First-principles data

[r2SCAN] VWSi2 (P2_1/m): average volume per atom = 13.7 Å³ per atom